- bcc Mo Σ9 (114)[1-10] symmetric tilt grain boundary, P diffusion: RPBE (remark: the same calculation in r2SCAN missed its lab check) ΔE_seg (reference: most stable solute site in bulk Mo, negative = segregation favored) -1.92 eV